Computed values

RPBE gives an isolated W adatom on Al(111) under 3% biaxial compressive strain (remark: the same calculation in r2SCAN+rVV10 missed its lab check on metal adatoms; the adatom is metastable, as it's lower once it enters or rearranges the surface) an E<sub>b</sub> of the adatom relative to the free atom (negative = bound) of -3.980 eV.
DFT-PBEsol predicts that one Mn atom adsorbed on a monolayer of h-BN (remark: the same calculation in r2SCAN+rVV10 missed its lab check on metal adatoms) has an E<sub>b</sub> of the adatom relative to the free atom (negative = bound) of -0.082 eV.
r²SCAN+rVV10 gives a single B adatom on bare CoSi2(111), ending in a Si-Co-Si trilayer (remark: not checked against measurements; it lies within the top layers, so is no ordinary adatom) an E<sub>b</sub> of the adatom relative to the free atom (negative = bound) of -6.093 eV.
RPBE gives a lone W ad-atom on Hf(0001) (remark: the same calculation in r2SCAN+rVV10 missed its lab check on metal adatoms; the program warned about an electronic state; functionals disagree on its spin; the slab's magnetism may be an artefact) an E<sub>b</sub> of the adatom relative to the free atom (negative = bound) of -4.905 eV.
RPBE gives a single Si adatom on Nb(110) (remark: not checked against measurements) an E<sub>b</sub> of the adatom relative to the free atom (negative = bound) of -4.680 eV.
DFT-PBEsol predicts that W/Pt(111) (single adatom, 1.5% biaxial tensile strain) (remark: the same calculation in r2SCAN+rVV10 missed its lab check on metal adatoms) has an E<sub>b</sub> of the adatom relative to the free atom (negative = bound) of -7.446 eV.
DFT-PBEsol predicts that a single W adatom on Cu(100) covered by one pseudomorphic Pd layer (remark: the same calculation in r2SCAN+rVV10 missed its lab check on metal adatoms; the adatom is metastable, as it's lower once it enters or rearranges the surface; the adatom is partly embedded, or the surface buckles under it; the added element's arrangement is assumed) has an E<sub>b</sub> of the adatom relative to the free atom (negative = bound) of -6.030 eV.
r²SCAN+rVV10 predicts that a single Pd adatom on TiN(111), with a full layer of O in the places of the next N (remark: this method missed its lab check on metal adatoms; an idealized termination) has an E<sub>b</sub> of the adatom relative to the free atom (negative = bound) of -1.826 eV.